Task: estimate the PBEsol on HSE06 geometries result for a vacant arsenic site complexed with beryllium replacing gallium in zinc-blende gallium monoarsenide (space group F-43m) (charge -1, spin 1/2, about Cs symmetry, nucleus: As with 4 Ga at 2.44 to 2.49 Å, 2.49 Å from the atom with the most spin, mean of 2 alike) (remark: this charge is never the stable one; the isotropic part lacks core polarization; in a test radical the isotropic part was over 25% off the all-electron value).
Answer: Fermi contact hyperfine constant of ⁷⁵As 111 MHz and axial component T of the As-75 hyperfine tensor (A∥ = a_iso + 2T) 14.9 MHz